Calculated properties

Calculations on an O atom (bonded to 1 In, 1 Ga and 2 Zn; 3.36 Å from the defect) at interstitial H (charge -1; as a hydroxyl; nearest metals Zn at 2.2 Å, Zn at 2.3 Å, Ga at 2.4 Å, In at 2.7 Å and In at 3.0 Å) in a-InGaZnO₄ with r²SCAN (remark: such values missed their lab check; a learned potential made the glass; it may ionize in a larger cell; metals trap two of the electrons, and in HSE06 such forms are almost never as stable as charge +1; includes a lasting rearrangement of the glass; the sign means little, as η is near 1) yield a ¹⁷O quadrupolar coupling constant C_Q of 2.31 MHz and a quadrupole asymmetry parameter η of 0.97.